DFT results

With r²SCAN, we obtain for a neutral vacant Sn site (7-fold site) in Co3Sn7 (space group Im-3m) (40-atom cell) a mean outward relaxation of the nearest neighbours around the defect of -0.199 Å and a max. displacement of host atoms of 0.520 Å. With r²SCAN, we obtain for a neutral Si antisite on the Al site (8-fold site) in Fe2AlSi (space group Pm-3m) (32-atom cell) a mean outward relaxation of the nearest neighbours around the defect of -0.048 Å and a max. displacement of host atoms of 0.048 Å. Calculations on a neutral vacant Mg site (site 2 of 2) in Mg3Au12In (space group P4/mmm) (32-atom cell) with r²SCAN yield a mean outward relaxation of the nearest neighbours around the defect of -0.039 Å and a max. displacement of host atoms of 0.097 Å. With r²SCAN, we obtain for a neutral vacant Na site in NaAu3HfTe4 (space group P-43m) (36-atom cell) a mean outward relaxation of the nearest neighbours around the defect of -0.197 Å and a max. displacement of host atoms of 0.197 Å. Calculations on a neutral vacant In site (next to 2 As and 2 P) in In3Ga3P4As2 (space group Pmm2) (24-atom cell) with r²SCAN yield a mean outward relaxation of the nearest neighbours around the defect of -0.766 Å and a max. displacement of host atoms of 2.476 Å. With r2SCAN+D3(BJ), we obtain for a neutral vacant S site in In4Se3S (space group Pm) (32-atom cell) a mean outward relaxation of the nearest neighbours around the defect of -0.278 Å and a max. displacement of host atoms of 0.461 Å. With r²SCAN, we obtain for a neutral Ga antisite on the Cr site in MgCrGaS4 (space group Imma) (28-atom cell) a mean outward relaxation of the nearest neighbours around the defect of 0.033 Å and a max. displacement of host atoms of 0.040 Å. With r²SCAN, we obtain for a neutral vacant Ca site (9-fold site) in Ca3Pt2Ge3 (space group P21/m) (32-atom cell) a mean outward relaxation of the nearest neighbours around the defect of -0.014 Å and a max. displacement of host atoms of 0.558 Å. Calculations on a neutral Pt antisite on the Rh site in Rh2Pt (space group P-3m1) (27-atom cell) with r²SCAN yield a mean outward relaxation of the nearest neighbours around the defect of 0.018 Å and a max. displacement of host atoms of 0.021 Å. With r²SCAN, we obtain for a neutral vacant Mg site in MgSc3N (space group Pm-3m) (35-atom cell) a mean outward relaxation of the nearest neighbours around the defect of 0.022 Å and a max. displacement of host atoms of 0.026 Å. With GGA-PBEsol, we obtain for a neutral vacant Cr site (next to 2 Co and 6 Cr) in Cr8Co (space group I4/mmm) (27-atom cell) a mean outward relaxation of the nearest neighbours around the defect of -0.014 Å and a max. displacement of host atoms of 0.026 Å. With r²SCAN, we obtain for a neutral Ge antisite on the Al site in Ca3AuAl3Ge2 (space group P31m) (27-atom cell) a mean outward relaxation of the nearest neighbours around the defect of 0.014 Å and a max. displacement of host atoms of 0.094 Å. Calculations on a neutral vacant Se site (site 5 of 5) in TiPt3S3Se5 (space group Cm) (24-atom cell) with r2SCAN+D3(BJ) yield a mean outward relaxation of the nearest neighbours around the defect of 0.015 Å and a max. displacement of host atoms of 0.054 Å. Calculations on a neutral Si-on-Ge antisite in GeSi3 (space group Pmmn) (32-atom cell) with r²SCAN yield a mean outward relaxation of the nearest neighbours around the defect of -0.034 Å and a max. displacement of host atoms of 0.034 Å. With r2SCAN+rVV10, we obtain for a neutral vacant Se site (site 5 of 5) in Mo4SSe5Te2 (space group P1) (24-atom cell) a mean outward relaxation of the nearest neighbours around the defect of -0.046 Å and a max. displacement of host atoms of 0.055 Å. Calculations on a neutral vacant Cr site in CrPt2Pd (space group P4/mmm) (32-atom cell) with GGA-PBEsol yield a mean outward relaxation of the nearest neighbours around the defect of -0.008 Å and a max. displacement of host atoms of 0.035 Å. Calculations on a neutral Y antisite on the Co site (next to 1 Co) in Y3Co3In (space group Cmcm) (42-atom cell) with r²SCAN yield a mean outward relaxation of the nearest neighbours around the defect of 0.328 Å and a max. displacement of host atoms of 0.431 Å. Calculations on a neutral O vacancy (next to 4 Sc) in Sc3AuO6 (space group P-1) (30-atom cell) with HSE yield a mean outward relaxation of the nearest neighbours around the defect of 0.255 Å and a max. displacement of host atoms of 0.946 Å. Calculations on a neutral Al vacancy (site 4 of 4) in Ga3Al5As8 (space group Cm) (32-atom cell) with r²SCAN yield a mean outward relaxation of the nearest neighbours around the defect of -0.072 Å and a max. displacement of host atoms of 0.094 Å. With r²SCAN, we obtain for a neutral vacant Ti site (12-fold site) in Ti4Co7Ge3Si3 (space group R3m) (34-atom cell) a mean outward relaxation of the nearest neighbours around the defect of -0.047 Å and a max. displacement of host atoms of 0.154 Å. With r²SCAN, we obtain for a neutral vacant vanadium site (site 1 of 2) in V4Mo3 (space group R-3m) (28-atom cell) a mean outward relaxation of the nearest neighbours around the defect of -0.017 Å and a max. displacement of host atoms of 0.078 Å. With r²SCAN, we obtain for a neutral C vacancy (site 3 of 5) in V2WTa2C5 (space group R3m) (40-atom cell) a mean outward relaxation of the nearest neighbours around the defect of 0.067 Å and a max. displacement of host atoms of 0.116 Å. With r²SCAN, we obtain for a neutral Pd-on-In antisite (next to 12 Pd) in Pd7In3 (space group C2/m) (30-atom cell) a mean outward relaxation of the nearest neighbours around the defect of -0.011 Å and a max. displacement of host atoms of 0.025 Å. Calculations on a neutral Al antisite on the As site (site 2 of 3) in Ga5AlAs3Sb3 (space group Pm) (24-atom cell) with r²SCAN yield a mean outward relaxation of the nearest neighbours around the defect of 0.007 Å and a max. displacement of host atoms of 0.063 Å. Calculations on a neutral vacant Sc site (site 2 of 3) in Y2Sc3InN6 (space group C2) (36-atom cell) with r²SCAN yield a mean outward relaxation of the nearest neighbours around the defect of 0.191 Å and a max. displacement of host atoms of 0.226 Å. With r²SCAN, we obtain for a neutral vacant Si site (site 3 of 8) in SnSi2 (space group Pm) (24-atom cell) a mean outward relaxation of the nearest neighbours around the defect of -0.131 Å and a max. displacement of host atoms of 0.420 Å. Calculations on a neutral vacant Fe site (site 1 of 2) in LaFe (space group P63/mmc) (32-atom cell) with GGA-PBEsol yield a mean outward relaxation of the nearest neighbours around the defect of -0.105 Å and a max. displacement of host atoms of 0.105 Å. With r²SCAN, we obtain for a neutral Ga vacancy (site 3 of 4) in InGa2P3 (space group P3m1) (36-atom cell) a mean outward relaxation of the nearest neighbours around the defect of -0.648 Å and a max. displacement of host atoms of 2.203 Å. With r²SCAN, we obtain for a neutral vacant Cu site in CuTiZrS4 (space group Imma) (28-atom cell) a mean outward relaxation of the nearest neighbours around the defect of 0.007 Å and a max. displacement of host atoms of 0.062 Å. With GGA-PBEsol, we obtain for a neutral Y antisite on the In site (site 2 of 2) in KYIn2Br6 (space group R3) (30-atom cell) a mean outward relaxation of the nearest neighbours around the defect of -0.341 Å and a max. displacement of host atoms of 0.562 Å. With r²SCAN, we obtain for a neutral Si vacancy (next to 2 C) in Si3C (space group Cmcm) (32-atom cell) (remark: doubtful: the result may have an error that comes from the set-up or the analysis) a mean outward relaxation of the nearest neighbours around the defect of 0.425 Å. Calculations on a neutral vacant Si site (site 2 of 3) in Ca2Rh3AlSi4 (space group P-4m2) (30-atom cell) with r²SCAN yield a mean outward relaxation of the nearest neighbours around the defect of -0.130 Å and a max. displacement of host atoms of 0.132 Å.